DFT results

1. tetragonal AuBSe2 (I-42d, no. 122): r²SCAN (remark: without LO-TO splitting) maximum zone-center phonon frequency (no LO-TO splitting) 554 cm^-1
2. C15 TiCo2 (Fd-3m, no. 227), +3.6% shear, axes [001] and [110]: PET-MAD-S 1.6 (machine-learned potential) (remark: without LO-TO splitting) maximum zone-center phonon frequency (no LO-TO splitting) 404 cm^-1
3. monoclinic AlBiSe (P2_1/m, no. 11): LDA (remark: without LO-TO splitting) maximum zone-center phonon frequency (no LO-TO splitting) 388 cm^-1
4. ScAgCd2 (Fm-3m), on the lattice of ScAgZn2: HSE03 (remark: without LO-TO splitting) maximum zone-center phonon frequency (no LO-TO splitting) 273 cm^-1
5. trigonal TaSn3S4Se4 (P3m1, no. 156): rVV10 (remark: without LO-TO splitting) maximum zone-center phonon frequency (no LO-TO splitting) 343 cm^-1
6. Ti3Ru (Immm): HSE (remark: without LO-TO splitting) maximum zone-center phonon frequency (no LO-TO splitting) 288 cm^-1
7. alpha-tantalum hemicarbide, +1.6% (11-20) biaxial strain: HSE (remark: without LO-TO splitting) maximum zone-center phonon frequency (no LO-TO splitting) 681 cm^-1
8. orthorhombic Au4AgSn3 (Pmm2, no. 25), under uniaxial strain of +2% in the [001] direction, other dimensions fixed: r²SCAN (remark: without LO-TO splitting) maximum zone-center phonon frequency (no LO-TO splitting) 163 cm^-1